formula & space group & case & method & remark & result & experiment \\
\hline
L12 CuNi₃(111) slab & - & 4.0 Å film & PBEsol & - & E_vac − EF 5.14 eV & - \\
rhombohedral Sb & R-3m & neutral Sb vacancy, 32-atom cell & PBE & - & mean density of states in a window of roughly ±0.4 eV centred on EF 0.330 states/eV per atom & - \\
CuZnS2 & P3m1 & (11-20) surface, 7.5 Å film & r2SCAN & doubtful: it includes the strain energy of another functional's geometry & surface energy γ 0.51 J m-2 & - \\
trigonal ordered Ga₀.₅Al₀.₅N(11-20) slab & P3m1, no. 156 & 7.9 Å film & HSE06@PBE & - & electron affinity 3.28 eV & - \\
orthorhombic MgCd₂ZnTe₄ & Amm2, no. 38 & - & r2SCAN & - & calculated max. energy gap near EF 1.491 eV; calculated energy gap between occupied and unoccupied states 1.491 eV & - \\
Heusler Ni₂MnSn(110) slab & - & 8.4 Å film & PBEsol & - & surface energy γ 1.48 J m-2 & - \\
monoclinic ThTe₂I₂ & C2/m, no. 12 & neutral V_Te (site 2 of 2), 30-atom cell, from the pure elements & r²SCAN+D3(BJ) & - & formation energy E_f 0.69 eV & - \\
orthorhombic TaNi₃(001) slab & - & 13.5 Å film & PBEsol & - & calculated Eg 0.00 eV & - \\
Ga2AlSbAs2 & P3m1 & (11-20) surface, 8.2 Å film & PBEsol & - & surface energy γ 0.61 J m-2 & - \\
tetragonal Fe₂TeO₆ & P4₂/mnm, no. 136 & - & r²SCAN+rVV10 & doubtful: the cell isn't fully relaxed & mean density of states in a window of roughly ±0.4 eV centred on EF 0.340 states/eV per atom; degree of spin polarisation around EF 3.58 %; maximum atom-resolved spin moment 2.979 Bohr magnetons & ordered moment 4.19 μB (for Fe, 4.2 K) \\
Pd2TeSe3 & P21 & - & rev-vdW-DF2 & - & unit-cell parameter a 6.294 Å; unit-cell parameter b 6.367 Å; c-axis length 6.392 Å; density 7.488 g/cm^3; ⟨dNN⟩ 2.575 Å; β angle of the conventional unit cell 91.21 deg & - \\
CdTe & - & (10-10) film, about 12 Å thick, with S for the outermost Te & revTPSS & - & electron affinity 4.23 eV & - \\